Computed values

r2SCAN+rVV10 predicts that the band of the Si-Cl stretch of Cl bonded to Si (mixed with the motion of the slab's own bonds; the higher in wavenumber of 2 such; one mode per cell) on (2×1)-reconstructed Si(100) surface with each dimer atom capped by a single Cl (1.2 nm² cell) (remark: not checked against measurements; this method's intensities are noisy on Si and Ge, and weak ones by twofold or more) has a surface-normal component of the infrared intensity per cell of 100 km/mol.